r²SCAN+SOC gives electrons as charge carriers in RhSnTe (P2₁/c, #14) (remark: The undoped crystal's own electrons and holes change the coefficient by 10 μV/K or more up to 10¹⁸ per cm³ at 300 K, up to 10¹⁹ at 600 K and up to 10²⁰ at 900 K, and the second set's often at heavier doping and lower temperature too. Those values, of which some even have their sign reversed, hang on the gap, and on giving electrons and holes the same relaxation time. r2SCAN usually makes a gap too narrow. HSE06 gives these bands a gap of 0.49 eV) a maximum S²σ/τ at 300 K for abs(S) ≥ 100 μV/K of 16 ×10¹⁰ W/(m K² s).